First-principles data

Calculations on gamma-N with RPA@r2SCAN yield a structural energy difference relative to the Immm form of -2.69 meV per atom.